{"formula": "model native oxide of W: a-WO3, 4.1 OH nm⁻²", "case": "reaction OH* + BuPO3H2 → O2P(OH)Bu* + H2O (BuPO3H2 = butylphosphonic acid), in-plane cell area 1.46 nm², pressure of the gas 10 Pa", "xc": "transition-state theory on r2SCAN+rVV10", "remark": "this method missed its lab check on sticking probabilities; an upper limit; from a constrained structure, not a true saddle; one patch of a glass that a learned potential made; with estimated vibrations", "Arrhenius Ea of the reaction from the adsorbed state at 250 °C [eV]": 1.05, "log₁₀ of the Arrhenius prefactor for the surface reaction starting from the adsorbed state, in s⁻¹, at 250 °C": 12.0, "common logarithm of the forward reaction rate coefficient (per second, from the adsorbed state) at 250 °C": 1.9, "log10 of the reaction probability at 250 °C": -2.1}
{"formula": "amorphous HfO2 with 6.7×10¹⁴ OH/cm²", "case": "reaction Hf(NMe2)4 → HfC8H24N4(H)* (in which the surface's O-H bond parts, with what it took from the surface in brackets; Hf(NMe2)4 = tetrakis(dimethylamido)hafnium) at a full inhibitor layer of butylamine (bound by BuNH2 + OH* → C4H10N* + H2O; 4.2 per nm²), in-plane cell area 1.19 nm², pressure of the gas 10 Pa", "xc": "transition-state theory on rev-vdW-DF2//r2SCAN+rVV10", "remark": "not checked against measurements; an unconfirmed saddle; one patch of a glass that a learned potential made; with estimated vibrations", "Arrhenius Ea of the reaction from the adsorbed state at 250 °C [eV]": 1.07, "common logarithm of the forward reaction rate coefficient (per second, from the adsorbed state) at 250 °C": -0.4, "log10(forward TOF / s⁻¹) at 250 °C, without the back reaction": -13.4}